{"compound": "Cu2SrO3", "space_group": "Cmmm", "system": "neutral O monovacancy (6-fold site), 36-atom simulation cell", "method": "r2SCAN", "density of states within about 0.4 eV of the Fermi level [states/eV per atom]": 0.321}
{"compound": "Ni7Hf4Ge6", "space_group": "Im-3m", "system": "Pd dopant on a Ni site (6-fold site), 7.14% Pd-doped", "method": "r2SCAN", "density of states within about 0.4 eV of the Fermi level [states/eV per atom]": 0.707}
{"compound": "gamma-AlTi", "space_group": "P4/mmm", "system": "Zr dopant on a Ti site, 25% Zr-doped", "method": "r2SCAN", "density of states within about 0.4 eV of the Fermi level [states/eV per atom]": 0.776}
{"compound": "In4Ba", "space_group": "I4/mmm", "system": "neutral interstitial In, 25-atom simulation cell", "method": "r2SCAN", "density of states within about 0.4 eV of the Fermi level [states/eV per atom]": 0.308}
{"compound": "TaScLiS4", "space_group": "P2/m", "system": "Cl dopant on a S site (5-fold site), 25% Cl-doped", "method": "SCAN", "density of states within about 0.4 eV of the Fermi level [states/eV per atom]": 0.357}
{"compound": "MoVB4", "space_group": "Pmmm", "system": "Ti dopant on a vanadium site, on 1 of 4 sublattice sites", "method": "r2SCAN+SOC", "density of states within about 0.4 eV of the Fermi level [states/eV per atom]": 0.406}
{"compound": "MoSi3C4", "space_group": "P3m1", "system": "neutral C monovacancy (site 1 of 4), 32-atom simulation cell", "method": "LDA", "remark": "doubtful: the average over energy may be far from the value at the Fermi level itself, and can even change the other way", "density of states within about 0.4 eV of the Fermi level [states/eV per atom]": 0.322}
{"compound": "PtSnSe4", "space_group": "P-3m1", "system": "Al dopant on a Sn site, on 1 of 4 sublattice sites", "method": "PBE", "density of states within about 0.4 eV of the Fermi level [states/eV per atom]": 0.198}
{"compound": "TiV3O8", "space_group": "Cmmm", "system": "neutral Ti-on-V antisite (site 1 of 2), 24-atom cell", "method": "PBEsol", "density of states within about 0.4 eV of the Fermi level [states/eV per atom]": 0.405, "spin polarisation near the Fermi level [%]": 75.38, "net spin moment of the cell [μB]": 5, "largest spin moment on one atom [μB]": 0.788}
{"compound": "NiZr2As2", "space_group": "P63/mmc", "system": "Sc dopant on a Zr site, 8.33% Sc-doped", "method": "PBEsol", "remark": "doubtful: the k-mesh, or the interpolation on it, may be too coarse", "density of states within about 0.4 eV of the Fermi level [states/eV per atom]": 0.240}
{"compound": "AgAl6", "space_group": "C2/m", "system": "Pb substituting for Al (next to 2 Ag and 10 Al), 4.17% Pb", "method": "PBEsol", "density of states within about 0.4 eV of the Fermi level [states/eV per atom]": 0.379}
{"compound": "Co9EuSi2", "space_group": "I41/amd", "method": "PBEsol", "remark": "doubtful", "density of states within about 0.4 eV of the Fermi level [states/eV per atom]": 1.642, "spin polarisation near the Fermi level [%]": -1.96}
{"compound": "AgScGe", "space_group": "P-62m", "system": "Ga dopant on a Ge site (next to 3 Ag and 6 Sc), on 1 of 9 sublattice sites", "method": "revTPSS", "density of states within about 0.4 eV of the Fermi level [states/eV per atom]": 0.271}
{"compound": "Nb2SC MAX phase", "space_group": "P63/mmc", "system": "neutral Nb monovacancy, 32-atom simulation cell", "method": "PBE", "density of states within about 0.4 eV of the Fermi level [states/eV per atom]": 0.382}
{"compound": "Ta3CN2", "space_group": "Cm", "system": "P substituting for N (site 1 of 2), 1 in 12", "method": "PBEsol", "density of states within about 0.4 eV of the Fermi level [states/eV per atom]": 0.419}
{"compound": "Ga4RuLi", "space_group": "P4/mmm", "method": "PBE", "density of states within about 0.4 eV of the Fermi level [states/eV per atom]": 0.369}